Mg₃Gd (Fm3̄m, #225), neutral Mg_Gd, 32-atom cell | DFT (r2SCAN) (remark: not the ground state) | N(E) within ~0.4 eV of E_F 0.460 states/eV per atom | spin polarization ratio near the Fermi energy -3.46 % | net spin magnetization integrated over the cell 52.71 Bohr magnetons | largest on-site spin moment 7.331 Bohr magnetons
Ti₂Ni₃Cu₃ (R32, #155), (101̄0) face, 7.8 Å film | DFT (LDA) | N(E) within ~0.2 eV of E_F 0.700 states/eV per atom
Ca₂Pd₂Bi (P4/mbm, #127) | hybrid DFT (HSE06) (remark: doubtful: it includes the strain energy of another functional's geometry) | formation energy per atom -0.81 eV/atom
Rh₂NiAl₃ (P4/mmm, #123) | DFT (PBEsol) | incompressibility 198 GPa
Y5Sn3 (P63/mcm), Sb substituting for Sn, 1 in 12 | DFT (r2SCAN) | N(E) within ~0.4 eV of E_F 0.604 states/eV per atom
Hf2ZrNb2S10 (P3m1), Ta substituting for Nb (site 1 of 2), 1 in 6 | HSE06+D3(BJ) (remark: doubtful: it includes the strain energy of another functional's geometry) | substitution energy E_sub -0.16 eV
Rh3Si (I4/mcm), (101) surface, 10.8 Å film | MS1 (remark: doubtful: it includes the strain energy of another functional's geometry) | γ_surf 2.23 J/m^2
Y₃Sc₂InN₆ (P3̄m1, #164), neutral Sc_Y (site 1 of 2), 36-atom cell | DD-RSH-CAM | computed maximum gap around the Fermi energy 1.516 eV | computed E_gap (HOMO-LUMO) 1.516 eV